Formula	Space group	Functional	n-type doping limit below the conduction band minimum [eV]
K$_2$ZnTiO$_4$	Pca2$_1$	the study of doping limits (r2SCAN, against HSE06's band edges)	1.11